r2SCAN gives ordered Hf1.75Zr0.25Al (Cm, no. 8) a calculated density of 9.861 g/cm3, a mean NN distance of 2.955 angstrom, an a of 10.86 angstrom, a unit-cell edge length b of 9.499 angstrom, a unit cell dimension c of 5.453 angstrom and a conventional unit cell angle β of 119.9 °. HSE06 predicts that Ba2SnPbO6 (C2/m, no. 12) (+1% uniaxial strain along [100]) has a maximum distance from Ba to its first-shell neighbors of 3.230 angstrom and an average transverse strain of -0.254 %. r2SCAN predicts that Ta4Cr3 (P6/mmm) (+3.6% uniaxial strain along [0001]) has an a of 4.826 angstrom, a unit cell dimension c of 5.426 angstrom, a calculated density of 13.35 g/cm3, a mean NN distance of 2.601 angstrom, a shortest Cr–neighbor distance in the first coordination shell of 2.413 angstrom and a maximum distance from Cr to its first-shell neighbors of 2.413 angstrom. PBEsol gives SrPd4Ag (F-43m, no. 216) a formation energy per atom of -0.30 eV/atom.